| Crystal | Space group | Functional | Remark | ΔEf [eV atom⁻¹] |
|---|---|---|---|---|
| YGaCO | P63mc, #186 | MACE-MPA-0+D3(BJ) (machine-learned potential) | - | -1.44 |
| BaMg2Cu | R3m, #160 | HSE06 | doubtful: it includes the strain energy of another functional's geometry | -0.02 |
| SbScF6 | R-3, #148 | r²SCAN | - | -3.27 |
| Cd2SnO4 | Pbam | r²SCAN | - | -1.55 |
| Ti4S5O | C2 | HSE06 | - | -1.66 |
| ordered MgSe0.6Te0.4 | Imm2, #44 | HSE06 | - | -1.25 |
| Sn5CdS6 | C2/m, #12 | r²SCAN | - | -0.46 |
| CsK2InCl6 | R3 | SG4 | doubtful: it includes the strain energy of another functional's geometry | -1.61 |